{"compound": "SrMg2Pt", "space_group": "Cmcm", "method": "LDA", "remark": "doubtful: it includes the strain energy of another functional's geometry", "enthalpy of formation [eV atom⁻¹]": -0.61}
{"compound": "AsBiK6", "space_group": "P-6m2", "method": "SCAN+rVV10", "theoretical band gap [eV]": 0.37}
{"compound": "NiRuSc2", "space_group": "P4/mmm", "method": "PBEsol+SOC", "average DOS within approximately ±0.2 eV of the Fermi level [states/eV per atom]": 0.374}
{"compound": "CSr3", "space_group": "Cmme", "system": "external pressure of 1 GPa", "method": "N12", "volume per atom [Å^3/atom]": 33.4}
{"compound": "RbClF6", "space_group": "R-3m", "method": "BEEF-vdW", "theoretical band gap [eV]": 2.99}
{"compound": "AuAlTe2", "space_group": "I-42d", "method": "HSE", "theoretical min. direct gap [eV]": 1.138, "m_h* (harmonic average over directions) [m_e]": 0.211}
{"compound": "C6Nb5Ta", "space_group": "R32", "system": "ε_biax = -0.5% in the (0001) plane", "method": "r²SCAN", "theoretical band gap [eV]": 0.00}
{"compound": "Al3Co2Cu", "space_group": "I4/mmm", "system": "+6.75% [100]/[001] shear strain", "method": "EAM (force field)", "energy difference ΔE with respect to the unstrained lattice [meV per atom]": 12.52, "shear stress [GPa]": 4.531}
{"compound": "C8H12O4", "space_group": "P-1", "system": "external pressure of 8 GPa", "method": "r²SCAN+D3(BJ)", "remark": "without LO-TO splitting", "highest Γ-point phonon frequency [cm⁻¹]": 3606}
{"compound": "normal spinel Mg2O4Sn", "method": "MACE-MPA-0 (machine-learned potential)", "enthalpy of formation [eV atom⁻¹]": -2.38}
{"compound": "AuInPdZr", "space_group": "F-43m", "method": "PET-OMat-S (machine-learned potential)", "bulk elastic modulus [GPa]": 125}
{"compound": "Ga3Mg", "space_group": "Pm-3m", "method": "PET-OMat-S (machine-learned potential)", "frequency of the lowest Γ-point optical mode (negative values denote imaginary frequencies) [cm⁻¹]": 92.44}
{"compound": "MgNOY", "space_group": "Pca21", "system": "with the lattice vectors of MgLaNO", "method": "SevenNet-0 (machine-learned potential)", "VRH shear modulus G [GPa]": 29.90, "polycrystalline Young's modulus (Hill) [GPa]": 74.93, "ν (Hill average)": 0.253, "polycrystalline P-wave velocity [km/s]": 4.922, "transverse acoustic velocity v_T in polycrystalline form [km/s]": 2.830, "Debye temperature from elastic constants [K]": 371.9}
{"compound": "GeLi2Te4Zn", "space_group": "I-42m", "method": "SevenNet-l3i5 (machine-learned potential)", "frequency of the lowest Γ-point optical mode (negative values denote imaginary frequencies) [cm⁻¹]": 49.39}
{"compound": "Ge2Ni7V", "space_group": "I4/mmm", "system": "external pressure of 2 GPa", "method": "SevenNet-0 (machine-learned potential)", "volume per atom [Å^3/atom]": 12.6}
{"compound": "Fe3Cu4", "space_group": "R3", "system": "+1.5% biaxial strain in the (10-10) plane", "method": "HSE", "theoretical band gap [eV]": 0.00}
{"compound": "HfSe2Te6Zr3", "space_group": "P2/m", "system": "ε_biax = -1.2% in the (010) plane", "method": "rev-vdW-DF2", "average DOS within approximately ±0.4 eV of the Fermi level [states/eV per atom]": 0.309, "energy difference ΔE with respect to the unstrained lattice [meV per atom]": 1.758, "average in-plane stress (tensile positive) [GPa]": -0.859}
{"compound": "Ge2TaVZr2", "space_group": "Immm", "method": "GGA-PBEsol", "Debye temperature from elastic constants [K]": 389.2}
{"compound": "Ca3GeO5", "space_group": "I4/mcm", "method": "rigid-ion Morse (force field)", "VRH shear modulus G [GPa]": 47.29, "polycrystalline Young's modulus (Hill) [GPa]": 119.6, "C11 [GPa]": 133.6, "C12 [GPa]": 48.43, "C13 [GPa]": 62.88, "C33 [GPa]": 149.6}
{"compound": "Al4AsN2P", "space_group": "Pmm2", "method": "SG4", "remark": "doubtful: it includes the strain energy of another functional's geometry", "enthalpy of formation [eV atom⁻¹]": -0.13}
{"compound": "Al6Fe5", "space_group": "Immm", "system": "ε_biax = +0.5% in the (010) plane", "method": "PBEsol+DMFT", "largest long-lived d-shell local moment in the paramagnetic state [μB]": 1.609, "highest instantaneous on-site magnetic moment of the d electrons [μB]": 2.121, "mass enhancement factor": 2.700}
{"compound": "C2N2Te2", "space_group": "P212121", "system": "external pressure of 2 GPa", "method": "HSE06+D3", "CBM effective mass [m_e]": 1.40}
{"compound": "Ag2CaGe", "space_group": "Fm-3m", "method": "HSEsol", "average DOS within approximately ±0.2 eV of the Fermi level [states/eV per atom]": 0.149, "VRH shear modulus G [GPa]": 9.12, "polycrystalline Young's modulus (Hill) [GPa]": 26.20, "C11 [GPa]": 70.54, "C12 [GPa]": 67.64, "C44 [GPa]": 23.88}
{"compound": "AgRu7", "space_group": "Fmm2", "method": "PET-OMat-S (machine-learned potential)", "frequency of the lowest Γ-point optical mode (negative values denote imaginary frequencies) [cm⁻¹]": 104.4}